First-principles data

At the DFT-PBEsol level, the (1 1 0) tetragonal Mg₃IrAu₂ surface (space group #123) (11.0 Å film) shows a vacuum work function of 4.27 eV.
According to DFT-HSE06, a thin (11-20)-oriented layer of LaZrPd₂Sb₂ (about 9 Å thick (on the ordered crystal's own axes), with Lu for the outermost La) has a vacuum work function of 4.15 eV.
According to r²SCAN+SOC, the (1 0 0) tetragonal Ga₂Sn₂Bi surface (space group #127) (4.3 Å film) has a vacuum work function of 4.38 eV.
According to WC, the (100) surface of ScPt2Zn (space group I-4m2) (3.8 Å film) (remark: doubtful) has a vacuum work function of 3.58 eV.
According to rev-vdW-DF2, the (11-20) trigonal WMo₂AlN₄ surface (space group #156) (7.4 Å film) has a vacuum work function of 4.16 eV.
At the DFT-PBEsol level, the (010) surface of La3NTeSe (space group P21/m) (6.3 Å film) shows a vacuum work function of 2.79 eV.
At the DFT-PBEsol level, the (1 0 0) orthorhombic Zr₂Ni₂In surface (space group #65) (7.8 Å film) shows a vacuum work function of 3.98 eV.
According to r²SCAN+rVV10, the (0 1 0) monoclinic InAuNiSn surface (space group #12) (8.3 Å film) has a vacuum work function of 4.46 eV.
At the DFT-r2SCAN level, the (1 0 0) tetragonal Ag₈Al surface (space group #139) (17.1 Å film) shows a vacuum work function of 4.11 eV.
According to DFT-HSE06, the (10-11) rhombohedral Ta₃In₂Se₆ surface (space group #155) (10.1 Å film) has a vacuum work function of 4.11 eV.
At the HSE12s level, the (1 1 0) tetragonal MgTiAu₄ surface (space group #123) (7.2 Å film) shows a vacuum work function of 4.47 eV.
According to DFT-PBEsol, the Bi_Pt defect (site 4 of 4) in a sheet of Pt₄S₃Se₅ (12.5% Bi) (remark: doubtful) has a vacuum work function of 4.88 eV.
At the DFT-HSE06 level, the (100) surface of LaRhNiAl2 (space group P4/nmm) (4.3 Å film) shows a vacuum work function of 2.56 eV.
According to optB88-vdW, an isolated sheet of rhombohedral Sc₃CF₃ (space group #148) (1 layer) has a vacuum work function of 3.85 eV.
According to DFT-r2SCAN, the Br_Se defect (next to 3 Bi) in a sheet of Ge₂Bi₂Se₅ (20% Br) (remark: doubtful) has a vacuum work function of 4.32 eV.
At the DFT-HSE06 level, the (1 1 0) monoclinic ScPdIn₂ surface (space group #12) (11.2 Å film) shows a vacuum work function of 3.89 eV.